First-principles data

NaCuC2 (space group P4/mmm) by PBEsol+D3(BJ) => electron effective mass 0.36 mₑ
Sc5Ru4Rh(110) (space group P4/mmm, #123), 9.0-Å-thick slab by HSE06 (remark: doubtful: it includes the strain energy of another functional's geometry) => surface energy γ 2.0 J/m²
YAsTe (space group P4/nmm, #129), neutral Y-on-Te antisite defect (YTe), 48-atom cell, μi = μi(pure element) by AM05 (remark: doubtful: it includes the strain energy of another functional's geometry) => formation energy E_f 1.1 eV
FePdAl2(110) (space group P4/mmm, #123), 8.3-Å-thick slab by PBEsol => net magnetic moment μ 0.2 μB per atom